First-principles data

Task: estimate the r2SCAN result for the 180° domain wall on (21-30) in wurtzite MgS (an IDB* with a kink every 2½ cells, whose step moves those kinks, at +3% biaxial strain across the polar axis) (remark: not checked against measurements).
Answer: wall energy 70.6 mJ/m², barrier for the whole wall to move one step 45.1 mJ/m² and change in polarization across the wall 95.0 μC/cm²

Task: estimate the r2SCAN result for the 180-degree domain wall lying in (010) in ferroelectric Pca21 HfO₂ (tetragonal pattern retained, polar layers in registry, εa = 0% and εb = +3% normal to the polar axis) (remark: not checked against measurements).
Answer: wall energy 274.5 mJ/m², barrier for the whole wall to move one step (with oxygen staying in its cation tetrahedron) 141.1 mJ/m² and change in polarization across the wall (with oxygen staying in its cation tetrahedron) 95.7 μC/cm²